Calculated properties

With HSE06 on r2SCAN geometries, we obtain for an In atom (bonded to 5 O and 1 H; to 6 O without the defect; 2.13 Å from the defect) at an O vacancy holding one H (charge +1; as H on metal; the missing O was bonded to 3 In; nearest metals In at 2.1 Å, In at 2.1 Å, In at 2.2 Å, Zn at 2.9 Å and Ga at 3.4 Å) in amorphous InGaZnO4 quenched at 3 K/ps (remark: such values missed their lab check, which had only other elements; a learned potential made the glass) an indium-115 quadrupolar coupling C_Q of 150 MHz.